thermal ALD of ruthenium films on Ru(0001) from RuH₂(PF₃)₄, with (CH₃)₂NNH₂ as the second reactant, doses: 10 Pa for 2 s then 100 Pa for 10 s, with 5 s purges
functional: a mean-field microkinetic model on optB88-vdW//rev-vdW-DF2 (worse than guessing on published processes)
remark: this model missed its lab check; unlimited, CVD-like growth from an endless supply of gas
net Ru atom uptake per ALD cycle at 300 °C: 0.22 atoms/nm²
net Ru atom uptake per ALD cycle at 400 °C: 0.44 atoms/nm²

thermal ALD of RuSi on Ru/Si-terminated CsCl-type RuSi(110) from Ru(EtCp)2, then SiH2Cl2, doses: 10 Pa for 2 s then 100 Pa for 10 s, with 5 s purges
functional: a mean-field microkinetic model on optB88-vdW//rev-vdW-DF2 (worse than guessing on published processes)
remark: this model missed its lab check; growth from the precursor alone may be false; the model has no sink for the precursor's carbon, so any that stays limits growth; some by-products' volatility is assumed; no growth of RuSi, with solid SiC favoured; that may be false, as this functional puts deposition too far uphill
net Ru atom uptake per ALD cycle at 100 °C: 0.00 atoms/nm²
net Si atom uptake per ALD cycle at 100 °C: 0.00 atoms/nm²
net Ru atom uptake per ALD cycle at 200 °C: 0.00 atoms/nm²
net Si atom uptake per ALD cycle at 200 °C: 0.00 atoms/nm²
net Ru atom uptake per ALD cycle at 400 °C: 0.068 atoms/nm²
net Si atom uptake per ALD cycle at 400 °C: 0.10 atoms/nm²